Calculated properties

- initial intermediate in the aqueous NH$_{3}$-mediated hydrolysis of the Si-N linkage in Si(NH$_{2}$)$_{3}$-NH$_{2}$ (a molecular model of silicon nitride), 3 further explicit waters, etchant at 1 mol/L, associative path; at this point: adduct: B3LYP-D4/C-PCM d(Si–N) for the bond to the leaving group 1.877 angstrom, silicon–oxygen distance in the new bond 1.841 angstrom, entering group–reaction centre–leaving group bond angle 176 deg
- the first transition state in the aqueous cleavage of the Si-N bond of Si(NHSiH3)(OSiH3)(OH)-NHSiH3 (a cluster model of silicon oxynitride) by OH⁻, 3 further explicit waters, etchant at 1 mol/L, associative path; at this point: Si-O forms: B3LYP-D4/C-PCM d(Si–N) for the bond to the leaving group 1.715 angstrom, magnitude of the imaginary vibrational frequency 135 cm⁻¹, Si···O distance for the bond being formed 2.629 angstrom, angle of the bond being formed to the leaving-group bond 80 deg
- the first intermediate in the aqueous cleavage of the Si-N bond of Si(NH2)(OH)2-NHSiH3 (a cluster model of silicon nitride) by H3PO4, 3 further explicit waters, etchant at 1 mol/L, associative path; at this point: adduct: B3LYP-D4/C-PCM d(Si–N) for the bond to the leaving group 1.728 angstrom
- third transition state in the aqueous cleavage of the Si-N bond of Si(OH)3-NH2 (a cluster model of silicon nitride) by water (helped by NH4⁺), 3 further explicit waters, etchant at 1 mol/L, associative path; at this point: Si-N breaks: B3LYP-D4/C-PCM d(Si–N) for the bond to the leaving group 2.409 angstrom, magnitude of the imaginary vibrational frequency 180 cm⁻¹
- reactant complex (RC) of HN(CH$_{3}$)$_{2}$(g) + cyclo[OSiH$_{2}$OSiH$_{2}$](g) → CH$_{3}$N(CH$_{3}$)SiH$_{2}$OSiH$_{2}$OH(g), singlet; second reactant: a molecular model of a siloxane ring of two Si; surface modeled: silica: ωB97X-D3(BJ) d(Si–N) for the bond formed by the reaction 2.10 angstrom, Mayer bond order (MBO) of the Si–N bond created during the reaction 0.48
- sixth transition state in the aqueous cleavage of the Si-N bond of Si(NH2)2F-NHSiH3 (a cluster model of silicon nitride) by H3PO4 with H3O⁺, 3 further explicit waters, etchant at 1 mol/L, its parts already together, associative path; at this point: Si-N breaks: B3LYP-D4/C-PCM d(Si–N) for the bond to the leaving group 3.191 angstrom, magnitude of the imaginary vibrational frequency 70 cm⁻¹
- second intermediate in the aqueous cleavage of the Si-N bond of Si(NHSiH3)(OSiH3)(OH)-NHSiH3 (a cluster model of silicon oxynitride) by water, 3 further explicit waters, in pure water, associative path; at this point: adduct: B3LYP-D4/C-PCM d(Si–N) for the bond to the leaving group 2.108 angstrom
- first intermediate in the aqueous cleavage of the Si-N bond of SiF3-N(SiH3)2 (a cluster model of silicon nitride) by HF with acetic acid, 3 further explicit waters, etchant at 1 mol/L, its parts already together, associative path; at this point: adduct: B3LYP-D4/C-PCM d(Si–N) for the bond to the leaving group 1.729 angstrom